First-principles data

MgPb2Se3 (P-3m1) by GW (G0W0 from r2SCAN) => calculated minimum direct band gap 0.944 eV